Calculated properties

crystal	case	functional	remark	q (E_VBM ≤ EF ≤ E_CBM, Al0.25Ga0.75N) [e]
a Ga dangling bond (backed by three N) with added H near the interface of Si3N4 on the polar faces of Al0.25Ga0.75N	0.6 Å into the Al0.25Ga0.75N from interface 1, the metal face, (0001), of Al0.25Ga0.75N against Si3N4	HSE06 hybrid DFT	one site in one model; shallow levels aren't counted; a lower structure may be missing; a form with H as a separate proton is probably lower	0.00